Relaxed structures from a DFT study of interstitial H near the interface of Si3N4 on the polar faces of Al0.25Ga0.75N

They can include metastable forms and reference structures, such as a clean host or a free molecule. Learned potentials proposed many of the starting structures, and made any amorphous part.

A periodic cell (Al40Ga110H43N292Si100, net moment 1 μB), relaxed in HSE06:
585
Lattice="11.0371 11.4701 0 -11.9201 11.4701 0 -0.3003 -0.2072 23.7841" pbc="T T T"
H -4.203 10.318 0.017
H 7.369 10.358 0.052
N 0.034 6.615 0.532
N -1.729 12.676 0.472
N -0.413 18.119 0.531
N -2.316 4.397 0.684
N -2.753 15.888 0.673
N 0.741 3.498 0.831
N 2.111 8.897 0.847
N -0.925 9.678 0.825
N -7.194 11.082 0.761
N 4.295 11.076 0.773
N -4.937 13.454 0.796
N 6.514 13.462 0.845
N -8.106 14.182 0.81
N 3.371 14.193 0.835
N 0.299 15.001 0.833
N -5.843 16.499 0.753
N 5.636 16.502 0.772
N 1.658 20.393 0.846
N -3.183 7.37 0.919
N -6.248 8.049 0.913
N 5.227 8.04 0.916
N -10.308 11.912 0.925
N 9.644 12.696 0.853
N -3.631 18.852 0.918
N -1.397 21.184 0.873
N 3.088 5.8 0.962
N -4.017 10.422 1.003
N 1.184 11.888 0.96
N 2.646 17.289 0.97
N 7.453 10.422 1.054
Ga -3.181 13.974 1.236
Ga -1.345 7.849 1.326
Al -2.233 10.969 1.313
Ga 8.269 13.946 1.319
Ga -1.803 19.339 1.337
Al 0.275 1.729 1.449
Ga 2.553 4.094 1.449
Ga -0.544 4.857 1.389
Ga -3.648 5.565 1.442
Ga 1.775 7.048 1.372
Al 0.828 10.19 1.422
Ga -5.379 11.748 1.42
Ga 6.081 11.751 1.442
Ga 2.912 12.366 1.433
Al -0.043 13.154 1.354
Ga -6.237 14.671 1.387
Ga 5.222 14.669 1.417
Ga -0.977 16.351 1.39
Ga -4.097 17.051 1.433
Ga 1.329 18.525 1.378
Al 4.749 6.269 1.45
Ga -4.496 8.629 1.542
Ga -7.586 9.33 1.494
Ga 3.888 9.332 1.497
Al 9.205 11.001 1.453
Ga -8.505 12.391 1.461
Ga 2.124 15.571 1.457
Al 4.315 17.742 1.456
Al 0.348 21.617 1.457
Ga 6.966 8.636 1.552
N -2.261 10.939 3.231
N -3.138 13.988 3.246
N 0.378 1.744 3.333
N -0.524 4.835 3.311
N -1.385 7.838 3.29
N 0.85 10.076 3.329
N 9.2 10.911 3.347
N -0.094 13.231 3.27
N 8.311 14.004 3.342
N -6.273 14.791 3.347
N -0.966 16.321 3.304
N -1.825 19.315 3.301
N 0.411 21.58 3.332
N 2.565 4.053 3.4
N -3.664 5.554 3.37
N 4.814 6.327 3.372
N 1.722 7.11 3.37
N -4.54 8.618 3.45
N -7.593 9.328 3.418
N 3.884 9.321 3.423
N -5.407 11.679 3.366
N 6.069 11.674 3.397
N -8.453 12.421 3.377
N 3.039 12.429 3.384
N 5.196 14.801 3.377
N 2.118 15.533 3.405
N -4.105 17.019 3.359
N 4.374 17.806 3.376
N 1.278 18.598 3.373
N 6.931 8.608 3.462
Al 3.031 5.829 3.916
Ga -0.941 9.644 3.928
Ga 1.234 11.918 3.913
Ga -1.831 12.714 3.937
Ga -4.929 13.487 3.923
Ga -2.727 15.76 3.945
Al 2.59 17.305 3.918
Ga 0.799 3.529 3.988
Ga -2.293 4.296 3.978
Ga -0.044 6.602 3.99
Ga -3.157 7.343 3.976
Al -6.27 8.081 4.015
Al 5.2 8.076 4.018
Al 2.127 8.852 3.997
Ga -4.032 10.436 3.967
Ga 7.421 10.426 4.012
Ga -7.138 11.142 4.038
Ga 4.328 11.145 4.043
Ga -10.239 11.926 3.997
Ga 9.629 12.717 3.965
Ga 6.529 13.488 3.96
Ga -8.027 14.235 3.991
Ga 3.444 14.23 3.995
Ga 0.35 14.994 3.963
Al -5.842 16.528 3.97
Al 5.637 16.531 3.981
Ga -0.487 18.078 3.996
Ga -3.603 18.814 3.981
Al 1.69 20.332 4.003
Ga -1.39 21.111 3.97
N 2.991 5.839 5.846
N 2.55 17.316 5.846
N -1.386 1.23 5.922
N 0.769 3.546 5.937
N -2.233 4.31 5.926
N -0.039 6.558 5.942
N -3.151 7.364 5.913
N -6.294 8.133 5.893
N 5.181 8.126 5.898
N 2.155 8.85 5.899
N -9.322 8.857 5.9
N -0.951 9.65 5.879
N -4.063 10.457 5.917
N -10.227 11.928 5.934
N 1.243 11.93 5.889
N -1.831 12.697 5.889
N -4.939 13.429 5.895
N 6.527 13.427 5.931
N -8.032 14.217 5.928
N 3.44 14.222 5.936
N 0.324 15.014 5.918
N -2.676 15.77 5.896
N -5.82 16.511 5.855
N 5.658 16.517 5.867
N -0.48 18.027 5.944
N -3.592 18.83 5.917
N -1.381 21.116 5.911
N 7.406 10.45 5.956
N -7.117 11.133 5.983
N 4.354 11.128 5.994
Ga -2.729 2.502 6.522
Ga 2.564 4.053 6.53
Al -0.503 4.806 6.536
Ga -3.614 5.563 6.507
Ga -6.713 6.322 6.517
Ga 4.765 6.318 6.515
Al 1.714 7.092 6.489
Ga -1.372 7.873 6.533
Ga -4.508 8.646 6.505
Ga 6.964 8.638 6.517
Al -7.588 9.365 6.526
Al 3.884 9.363 6.527
Ga 0.823 10.146 6.546
Ga -2.273 10.916 6.54
Al -5.376 11.684 6.531
Ga -3.164 13.969 6.508
Ga -6.256 14.729 6.531
Ga 5.213 14.732 6.542
Ga 2.117 15.523 6.523
Al -0.945 16.27 6.523
Ga -4.053 17.026 6.496
Al 1.274 18.563 6.491
Ga -1.815 19.337 6.545
Ga 0.373 1.743 6.58
Ga -10.651 10.139 6.578
Ga 9.201 10.916 6.555
Al 6.089 11.682 6.55
Ga -8.464 12.437 6.585
Ga 3 12.435 6.567
Ga -0.064 13.207 6.554
N -0.488 4.79 8.429
N -3.658 5.556 8.441
N 1.722 7.093 8.38
N -4.536 8.626 8.448
N -7.558 9.329 8.413
N 3.916 9.326 8.416
N -5.387 11.685 8.433
N -3.167 13.97 8.449
N -0.934 16.258 8.418
N -4.098 17.02 8.431
N 1.281 18.564 8.38
N 0.415 1.7 8.544
N -2.728 2.503 8.465
N 2.61 4.005 8.486
N -6.657 6.316 8.475
N 4.822 6.312 8.473
N -1.377 7.909 8.475
N 6.94 8.62 8.458
N -10.633 10.188 8.539
N 0.841 10.189 8.518
N -2.271 10.913 8.491
N 9.207 10.911 8.506
N 6.085 11.684 8.45
N -8.497 12.47 8.537
N 2.974 12.47 8.529
N -0.03 13.169 8.524
N -6.292 14.752 8.488
N 5.181 14.757 8.499
N 2.163 15.478 8.483
N -1.819 19.376 8.482
Ga -2.284 4.312 9.031
Ga -0.042 6.604 9.029
Ga -3.168 7.36 9.02
Al -6.257 8.088 9.03
Al 5.216 8.087 9.031
Ga -2.726 15.778 9.027
Al -5.817 16.501 9.049
Ga -0.483 18.069 9.026
Ga -3.612 18.825 9.02
Ga -1.398 1.234 9.115
Ga 0.842 3.517 9.139
Al -5.377 5.033 9.056
Ga 3.018 5.815 9.091
Ga -9.323 8.85 9.113
Ga 2.148 8.855 9.11
Ga -4.054 10.407 9.084
Ga 7.42 10.406 9.089
Ga -7.168 11.13 9.071
Ga 4.301 11.131 9.07
Ga -1.836 12.704 9.106
Ga -4.942 13.468 9.089
Ga 6.53 13.469 9.095
Al -8.023 14.228 9.109
Al 3.449 14.227 9.106
Ga 0.397 14.983 9.13
Ga 2.577 17.283 9.091
Ga -0.923 9.692 9.19
Al -10.204 11.923 9.179
Al 1.27 11.921 9.167
Ga -1.367 21.16 9.2
N -5.351 4.998 10.949
N -3.135 7.379 10.927
N -6.264 8.081 10.916
N 5.208 8.084 10.916
N -2.727 15.78 10.949
N -5.793 16.467 10.941
N -0.46 18.107 10.948
N -3.579 18.846 10.926
N -2.283 4.315 10.953
N 2.964 5.841 11.035
N -0.018 6.641 10.951
N -4.047 10.408 11.046
N 7.427 10.408 11.05
N -7.212 11.042 11.008
N 4.26 11.044 11.009
N -1.854 12.762 11.048
N -8.016 14.233 11.005
N 3.457 14.232 11.005
N 2.524 17.307 11.037
N -1.413 1.294 11.055
N 0.821 3.497 11.133
N -9.295 8.797 11.073
N 2.174 8.805 11.077
N -10.232 11.92 11.099
N 1.241 11.919 11.089
N -4.882 13.447 11.057
N 6.591 13.448 11.063
N 0.377 14.963 11.126
N -0.923 9.752 11.208
N -1.363 21.221 11.213
Ga -0.511 4.865 11.527
Ga -0.954 16.33 11.523
Al 0.351 1.708 11.648
Al -2.697 2.58 11.569
Ga -3.618 5.618 11.585
Ga -6.696 6.268 11.56
Ga 4.782 6.271 11.552
Ga -1.38 7.898 11.604
Ga -4.494 8.593 11.566
Ga 6.981 8.593 11.562
Al -7.549 9.258 11.604
Al 3.923 9.263 11.602
Ga -5.452 11.634 11.59
Ga 6.02 11.635 11.593
Al -0.091 13.176 11.645
Al -3.134 14.046 11.574
Ga -6.249 14.696 11.626
Ga 5.224 14.696 11.63
Ga -4.061 17.085 11.581
Ga -1.823 19.365 11.602
Al 1.669 7.071 11.677
Ga -8.442 12.434 11.71
Ga 3.028 12.434 11.708
Al 1.228 18.535 11.672
Ga 2.607 4.058 11.782
Ga -2.347 11.025 11.754
Ga 9.127 11.025 11.755
Ga 2.161 15.524 11.783
Ga -10.53 10.109 11.858
Ga 0.94 10.115 11.867
H 0.227 1.519 13.225
H -0.208 12.975 13.224
H -8.193 12.593 13.288
H 3.254 12.588 13.289
N -2.55 2.951 13.371
N 5.018 6.107 13.445
N 6.979 8.275 13.447
N -5.811 11.491 13.422
N 5.652 11.495 13.427
N -2.972 14.411 13.379
N -1.123 16.661 13.448
N -0.679 5.197 13.455
N -3.397 5.769 13.499
N -6.462 6.096 13.456
N 1.393 7.153 13.549
N -1.484 7.811 13.496
N -4.493 8.274 13.453
N -3.844 17.231 13.494
N 0.951 18.615 13.544
N -1.931 19.272 13.492
N -7.407 8.673 13.551
N 4.054 8.688 13.553
N 2.965 4.284 13.653
N -6.332 14.609 13.723
N 5.13 14.605 13.735
N 2.51 15.748 13.659
N -9.863 9.819 13.781
N 1.569 9.83 13.816
N -2.888 11.47 13.804
N 8.575 11.472 13.793
H -0.01 4.535 13.874
Si -2.325 4.562 13.928
H -7.21 9.606 13.944
H 4.26 9.621 13.943
H -5.361 14.863 13.932
H 6.102 14.86 13.942
Si -2.765 16.031 13.927
H -0.459 15.996 13.872
Si -3.078 7.409 14.01
Si -5.979 7.605 14.043
Si 5.487 7.616 14.036
Si -3.528 18.874 14.002
Si -0.213 6.838 14.116
Si -0.657 18.301 14.108
Si -7.353 16.125 14.204
Si 4.11 16.118 14.217
H 0.476 2.666 14.287
Si 2.381 8.346 14.315
H 9.323 10.982 14.336
H 0.014 14.117 14.308
Si 1.956 19.799 14.303
H -2.15 10.979 14.357
Si -6.293 12.823 14.449
Si -4.511 11.19 14.486
Si 6.957 11.193 14.485
Si 5.174 12.825 14.458
Si 8.402 13.197 14.546
Si -3.066 13.193 14.564
N 0.581 3.392 15.005
N 0.117 14.861 15.007
Si 2.198 3.913 15.122
Si -10.536 10.6 15.066
Si 0.9 10.604 15.114
N -4.644 12.857 15.147
N 6.829 12.86 15.147
Si 1.735 15.378 15.125
N -10.349 12.273 15.323
N 1.089 12.276 15.383
N -1.208 22.114 15.443
N -0.802 10.652 15.537
N -2.265 4.307 15.595
N -2.712 15.783 15.594
N -1.351 1.839 15.706
N 5.685 7.662 15.746
N -3.006 7.853 15.717
N -8.518 14.225 15.695
N 2.928 14.218 15.71
N -3.461 19.321 15.706
N -5.779 7.652 15.754
N -4.879 10.179 15.786
N 6.589 10.183 15.786
N -7.24 11.949 15.762
N 4.222 11.952 15.77
N -1.812 13.308 15.766
N -0.376 6.792 15.868
N -7.192 16.32 15.931
N 4.258 16.309 15.949
N -0.829 18.25 15.857
Si -0.065 0.806 16.042
Si -0.843 3.456 16.011
N -8.658 8.036 15.996
N 2.808 8.051 16.007
Si -1.298 14.93 16.025
Si -0.533 12.279 16.14
Si -8.871 12.661 16.117
Si 2.586 12.657 16.145
H -2.419 5.101 16.2
H -2.879 16.573 16.201
N 1.968 5.256 16.256
Si -4.436 8.59 16.291
Si 7.033 8.592 16.285
N 1.504 16.726 16.252
Si -7.097 7.93 16.744
Si 4.375 7.943 16.744
N -10.181 10.019 16.708
Si -2.114 19.051 16.732
Si -1.664 7.579 16.753
N 1.284 10.024 16.752
Si -6.197 10.87 16.773
Si 5.27 10.874 16.775
Si -7.346 14.828 16.822
Si 4.09 14.821 16.845
H -5.473 13.524 16.919
H 5.967 13.531 16.924
Si 3.468 5.405 17.046
Si 0.507 5.753 17.002
Si 0.049 17.222 17.001
Si 2.996 16.871 17.055
Si -0.803 21.669 17.076
Si -0.365 10.2 17.156
N -0.398 4.227 17.447
Si -8.964 9.162 17.424
Si 2.51 9.166 17.449
N -7.232 9.58 17.363
N 4.24 9.586 17.375
N -0.85 15.687 17.466
N -6.198 13.84 17.567
N 5.247 13.84 17.582
N -0.129 0.322 17.746
H -4.666 6.064 17.7
H -5.103 17.522 17.689
N -1.609 20.394 17.745
N -1.174 8.913 17.795
N -9.324 12.845 17.754
N 2.152 12.834 17.791
N -2.071 6.428 17.946
N 4.069 6.714 17.949
N -0.584 11.786 17.863
N -2.513 17.91 17.934
N 3.549 4.021 18.047
N -4.394 8.773 18.007
N 7.074 8.775 17.999
N -5.071 11.595 18.032
N 6.394 11.598 18.025
N 3.614 18.177 17.951
N 3.052 15.484 18.062
H -9.901 12.12 18.15
H 1.599 12.096 18.197
H 8.288 13.658 18.297
N 0.61 6.743 18.443
N 0.164 18.226 18.429
H -3.179 13.625 18.553
Si -3.983 17.473 18.643
Si -3.546 6.002 18.655
Si -4.107 10.365 18.733
Si 7.371 10.371 18.715
N -1.871 2.227 18.803
Si -9.191 14.214 18.763
Si 2.232 14.208 18.8
Si -1.431 3.901 18.866
Si -1.849 15.369 18.906
Si -6.014 12.765 19.008
Si 5.466 12.758 19.01
N -2.261 13.687 18.982
Si -1.119 0.728 19.113
N -3.126 4.442 19.206
Si -0.902 6.502 19.232
N -9.359 8.847 19.164
N 2.111 8.849 19.186
N -3.552 15.912 19.199
Si -1.349 18.001 19.219
N 8.989 10.699 19.267
Si -1.553 12.157 19.278
N -2.496 10.672 19.357
Si -1.805 20.795 19.443
Si -1.365 9.292 19.496
Si -4.97 8.127 19.568
Si 6.511 8.139 19.566
Si 4.284 6.294 19.67
Si 3.833 17.752 19.671
N 1.389 3.072 19.798
Si 1.609 7.268 19.787
N -6.912 11.392 19.814
N 4.544 11.417 19.814
N 0.856 14.509 19.827
Si 1.163 18.743 19.775
N -0.539 4.956 19.919
N -8.032 13.738 19.921
N -0.982 16.466 19.927
N 3.367 13.772 19.988
N -6.484 16.385 20.03
N 4.978 16.382 20.031
N 2.579 5.874 20.126
N -3.978 6.865 20.105
N -6.579 7.93 20.117
N 4.906 7.939 20.121
N 2.12 17.341 20.125
N -4.414 18.341 20.092
N -2.021 19.275 20.148
N -1.575 7.766 20.174
N -4.828 9.751 20.174
N 6.663 9.765 20.169
N -5.493 13.964 20.226
N 5.952 13.96 20.227
Si -4.376 4.059 20.298
N -9.748 11.795 20.314
Si -4.801 15.54 20.293
N -0.021 9.884 20.45
Si -9.754 10.071 20.387
Si 1.725 10.066 20.428
N 1.698 11.793 20.362
N -0.462 21.39 20.396
Si 1.145 4.665 20.463
Si 0.686 16.139 20.467
Si -6.684 9.735 20.647
Si -8.125 12.192 20.634
Si -7.003 14.838 20.598
Si 4.45 14.843 20.617
N -0.458 1.023 20.72
Si 4.8 9.756 20.655
Si 3.332 12.208 20.659
Si 1.147 1.622 20.797
H -0.808 22.255 20.828
Si 0.688 13.075 20.907
H -0.379 10.696 20.965
N -0.929 12.407 21.002
Si -2.779 7.359 21.326
Si -3.22 18.859 21.308
H -0.302 19.704 21.337
N 0.698 7.337 21.401
H 0.146 8.193 21.357
N 0.251 18.849 21.391
N -8.339 9.891 21.508
N 3.152 9.897 21.518
Si -4.204 10.082 21.77
Si 7.284 10.1 21.776
N -4.141 4.319 22.038
N -3.542 11.739 22.02
N 8.015 11.715 22.016
N -4.576 15.809 22.034
N 0.773 4.787 22.18
N -1.934 6.002 22.21
N -3.27 8.733 22.181
N 8.202 8.735 22.186
H 7.239 12.338 22.249
N -7.421 15.11 22.249
N 0.33 16.309 22.183
N -2.373 17.508 22.201
Si -1.487 1.154 22.262
N -5.943 10.14 22.259
N 5.546 10.167 22.253
H -4.352 12.29 22.32
N -7.858 12.406 22.32
N 3.622 12.416 22.337
N 4.059 15.12 22.272
N 1.651 2.24 22.361
N -1.376 2.987 22.38
H -6.015 6.139 22.399
H 5.441 6.145 22.387
Si -2.109 12.727 22.373
N 1.22 13.774 22.396
N -1.817 14.51 22.379
Si -0.169 6.202 22.49
Si -0.612 17.721 22.485
Si -2.527 4.362 22.691
Si -2.965 15.886 22.683
Si -7.422 10.824 22.788
Si 4.062 10.836 22.807
Si -6.168 16.227 22.778
Si 5.318 16.218 22.8
Si 0.336 3.291 22.878
Si -8.509 13.881 22.866
Si 2.975 13.888 22.898
Si -0.078 14.827 22.892
H 1.881 8.68 23.611
H -1.272 9.451 23.587
H 1.423 20.16 23.609
H -1.794 20.999 23.636
H -3.535 7.322 23.693
H -6.516 7.887 23.677
H 4.962 7.89 23.682
H -10.626 11.793 23.691
H -3.982 18.824 23.693
